r2SCAN with HSE06 band edges gives the point defect N_O in bismuth selenite in P2₁/c, No. 14 (site 4e at 0.49 0.03 0.3) an emission width at 300 K (electron capture at charge 0) of 0.64 eV.